DFT results

Within DFT (r2SCAN), calcium palladium silicide (CaPd3Si2) (#12) is found to have a formation enthalpy of -0.79 eV per atom.

Cs2LiLaB2O6 (#57) was studied in DFT (r2SCAN), where its formation enthalpy equals -2.72 eV per atom.

Within r2SCAN+rVV10, TaCo3Ga2 intermetallic (#164) is found to have a formation enthalpy of -0.29 eV per atom.

yttrium rhodium silicide (Y3RhSi3) (#12) was studied in DFT (r2SCAN), where its formation enthalpy equals -1.00 eV per atom.

NbOsB (Pbam) was studied in DFT (r2SCAN), where its formation enthalpy equals -0.59 eV per atom.

La4Co2Sn5 intermetallic (#12) was studied in DFT (r2SCAN), where its formation enthalpy equals -0.66 eV per atom.

Within DFT (r2SCAN), strontium gallium tantalum oxide (SrGaTaO5) (#15) is found to have a formation enthalpy of -2.95 eV per atom.

Sr3Al2O6 (tristrontium aluminate) (#8) was studied in DFT (r2SCAN), where its formation enthalpy equals -3.13 eV per atom. As measured, Sr3Al2O6 (Pa-3) has a formation enthalpy of -3544.7 kJ/mol, or -3.3398 eV/atom (298 K).

Within DFT (r2SCAN), gallium iridium oxide (GaIrO4) (#109) is found to have a formation enthalpy of -1.35 eV per atom.

PbSnS2 (P21/m) was studied in r2SCAN+rVV10, where its formation enthalpy equals -0.58 eV per atom.

terbium iron germanide (TbFe2Ge2) (#139) was studied in DFT (r2SCAN), where its formation enthalpy equals -0.48 eV per atom.

Within DFT (r2SCAN), BaPbB2O6 (#148) is found to have a formation enthalpy of -2.32 eV per atom.

RuP (ruthenium monophosphide) (#14) was studied in DFT (r2SCAN), where its formation enthalpy equals -0.63 eV per atom.

Within rev-vdW-DF2, Ge2Te3 (#148) is found to have a formation enthalpy of 0.02 eV per atom.

Within r2SCAN+rVV10, strontium calcium titanium oxide (SrCaTi2O6) (#63) is found to have a formation enthalpy of -3.50 eV per atom.

zinc vanadium oxide (ZnV3O7) (#62) was studied in r2SCAN+U, where its formation enthalpy equals -2.29 eV per atom.

Hf4N3 (R-3m) was studied in DFT (r2SCAN), where its formation enthalpy equals -1.69 eV per atom.

Within DFT (PBEsol), zirconium germanide (Zr2Ge) (#140) is found to have a formation enthalpy of -0.81 eV per atom.

ordered KSb0.5As0.5 (#14) was studied in r2SCAN+rVV10, where its formation enthalpy equals -0.56 eV per atom.

Within PBE0, radium lutetium oxide (RaLu2O4) (#63) is found to have a formation enthalpy of -3.26 eV per atom.

HgCs2AsI6 (#225) was studied in r2SCAN+rVV10, where its formation enthalpy equals -0.86 eV per atom.

W2O3I4 (#12) was studied in r2SCAN+rVV10, where its formation enthalpy equals -1.12 eV per atom.

Within r2SCAN+rVV10, scandium gallium telluride (Sc7Ga2Te2) (#44) is found to have a formation enthalpy of -0.81 eV per atom.

Nd4OsIn intermetallic (#216) was studied in DFT (r2SCAN), where its formation enthalpy equals -0.33 eV per atom.